According to transition-state theory on optB88-vdW//r2SCAN+rVV10, the reaction Ru(C5H5)* + H2 → RuH* + CpH on methylated amorphous SiO2 (a model of SiOCH), with 2.8 Si-CH3 and 1.4 OH per nm², carrying the product of O-H* + RuCp2 → O-Ru(C5H5)* + CpH (1.45 nm² supercell, gas pressure 10 Pa) (remark: not checked against measurements; a lower path may exist; a spin crossing wasn't calculated; its electronic state is in doubt; one patch of a glass that a learned potential made; the slab may have a lower form; with estimated vibrations) has an Arrhenius activation energy of the reaction from the adsorbed state at 250 °C of 1.35 eV, a log10 k$_{fwd}$ (k$_{fwd}$ in s⁻¹, adsorbed reactant) at 250 °C of 0.2, a common logarithm of the rate coefficient for the reverse process (per second) at 250 °C of 3.6 and a log10 of the forward rate per site in s⁻¹ at 250 °C, ignoring the reverse reaction of -7.5.

According to transition-state theory on ωB97M-V//r2SCAN+rVV10, the reaction Ru(EtCp)* + H2 → RuH(EtCp)* + H* (with that H on an atom that held the fragment) on amorphous Si3N4 with 4.3 NH2 and 4.3 NH per nm², carrying the product of N-H* + Ru(EtCp)(dmpd) → N-Ru(EtCp)* + Hdmpd (1.16 nm² supercell, gas pressure 10 Pa) (remark: not checked against measurements; a higher saddle may lie on the way; an unconfirmed saddle; from a constrained structure, not a true saddle; includes a rearrangement of the surface; its edge-sharing tetrahedra may be unusually reactive; one patch of a glass that a learned potential made; the precursor's own reaction is doubtful; the reference surface relaxed to a lower form; the slab has a lower form) has an Arrhenius activation energy of the reaction from the adsorbed state at 250 °C of 0.84 eV, a log10 k$_{fwd}$ (k$_{fwd}$ in s⁻¹, adsorbed reactant) at 250 °C of 4.9 and a log10 of the forward rate per site in s⁻¹ at 250 °C, ignoring the reverse reaction of -3.6.

According to transition-state theory on optB88-vdW//r2SCAN+rVV10, the reaction [C4H10O3P]* + Mo(cht)(CO)3 → [C4H10O3P]Mo(cht)(CO)2* + CO (Mo(cht)(CO)3 = tricarbonyl(cycloheptatriene)molybdenum) at a full inhibitor layer of butylphosphonic acid (bound by BuPO3H2 + OH* → PC4H10O3* + H2O; 5.4 per nm²) on amorphous Al$_2$O$_3$ surface bearing 7.2 OH groups per nm² (1.11 nm² supercell, gas pressure 10 Pa) (remark: not checked against measurements; a higher saddle may lie on the way; from a constrained structure, not a true saddle; one patch of a glass that a learned potential made; the reference layer relaxed to a lower form; the slab has a lower form; with estimated vibrations) has an Arrhenius activation energy of the reaction from the adsorbed state at 250 °C of 2.79 eV, a log10 k$_{fwd}$ (k$_{fwd}$ in s⁻¹, adsorbed reactant) at 250 °C of -15.0, a common logarithm of the rate coefficient for the reverse process (per second) at 250 °C of 9.9 and a log10 of the reactive sticking probability at 250 °C of -24.9.

At the transition-state theory on rev-vdW-DF2//r2SCAN+rVV10 level, the reaction RuO4 → RuO3* + O* at a full inhibitor layer of methanesulfonic acid (bound by MeSO3H → CH3SO3* + ½ H2; 5.7 per nm²), less one molecule per cell, on clean Ru(0001) surface (1.57 nm² supercell, gas pressure 10 Pa) (remark: not checked against measurements; from a constrained structure, not a true saddle; its electronic state is in doubt; the inhibitors move aside, over an unknown barrier; with estimated vibrations) shows an Arrhenius activation energy of the reaction from the adsorbed state at 250 °C of 0.93 eV, a log10 k$_{fwd}$ (k$_{fwd}$ in s⁻¹, adsorbed reactant) at 250 °C of 4.2, a common logarithm of the rate coefficient for the reverse process (per second) at 250 °C of 4.8 and a log10 of the forward rate per site in s⁻¹ at 250 °C, ignoring the reverse reaction of 3.9.

According to transition-state theory on optB88-vdW//r2SCAN+rVV10, the reaction [C4H10O3P]H* + Hf(OtBu)4 → [C4H10O3P]Hf(OtBu)3* + tBuOH (Hf(OtBu)4 = tetrakis(tert-butoxo)hafnium) at a full inhibitor layer of butylphosphonic acid (bound by BuPO3H2 + OH* → PC4H10O3* + H2O; 3.3 per nm²) on amorphous HfO2 with 6.7 OH per nm² (1.19 nm² cell, gas at 10 Pa) (remark: not checked against measurements; crowded by its periodic images; one patch of a glass that a learned potential made; with estimated vibrations) has an Arrhenius activation energy of the reaction from the adsorbed state at 250 °C of 1.41 eV and a log10 k$_{fwd}$ (k$_{fwd}$ in s⁻¹, adsorbed reactant) at 250 °C of -3.2.

According to transition-state theory on r2SCAN+rVV10, the reaction [CHO2]* + MoCl5 → Cl* + [CHO2]MoCl4* at a full inhibitor layer of HCOOH (bound by HCOOH → CHO2* + ½ H2; 5.6 per nm²) on bare (100) face of TiN (1.78 nm² supercell, gas pressure 10 Pa) (remark: not checked against measurements; each molecule is taken to wait as the bound ion; from a constrained structure, not a true saddle; the adsorbed precursor is ionized, so this holds only at about one per cell; with estimated vibrations) has an Arrhenius activation energy of the reaction from the adsorbed state at 400 °C of 1.04 eV, a log10 of the pre-exponential factor for the reaction from the adsorbed state in s⁻¹ at 400 °C of 11.3, a log10 k$_{fwd}$ (k$_{fwd}$ in s⁻¹, adsorbed reactant) at 400 °C of 3.5 and a log10 of the forward rate per site in s⁻¹ at 400 °C, ignoring the reverse reaction of 1.5.

At the transition-state theory on r2SCAN+rVV10 level, the reaction PhCOOH → C7H5O2* + H* (by O-H scission; PhCOOH = benzoic acid) on clean W(110) surface (1.13 nm² supercell, gas pressure 10 Pa) (remark: this method missed its lab check on sticking probabilities) shows an Arrhenius activation energy of the reaction from the adsorbed state at 250 °C of 0.28 eV, a log10 of the pre-exponential factor for the reaction from the adsorbed state in s⁻¹ at 250 °C of 13.1, a log10 k$_{fwd}$ (k$_{fwd}$ in s⁻¹, adsorbed reactant) at 250 °C of 10.4, a common logarithm of the rate coefficient for the reverse process (per second) at 250 °C of -3.5 and a log10 of the reactive sticking probability at 250 °C of 0.0.

At the transition-state theory on rev-vdW-DF2//r2SCAN+rVV10 level, the reaction RuO4 → RuO3* + O* at a full inhibitor layer of trichloro(propyl)silane (bound by Si(nPr)Cl3 → SiC3H7Cl2* + Cl*; 2.0 per nm²) on clean Cu(111) surface (1.48 nm² supercell, gas pressure 10 Pa) (remark: not checked against measurements; from a constrained structure, not a true saddle; the inhibitors move aside, over an unknown barrier; the rate leaves out the wait in a deeper state, so may be far too fast; the top may be a constrained point on the way into the layer; with estimated vibrations) shows an Arrhenius activation energy of the reaction from the adsorbed state at 250 °C of 0.35 eV, a log10 k$_{fwd}$ (k$_{fwd}$ in s⁻¹, adsorbed reactant) at 250 °C of 8.7, a common logarithm of the rate coefficient for the reverse process (per second) at 250 °C of -14.6 and a log10 of the reactive sticking probability at 250 °C of -2.7.